Simulation summary

formula, case, theory, remark, "minimum segregation energy over all sites, relative to a substitutional site in bulk Rh (negative if bound) [eV]"
Cr at the Σ5 (001) twist grain boundary in fcc Rh, one solute atom per 0.72 nm², r2SCAN meta-GGA, this method missed its lab check, -0.08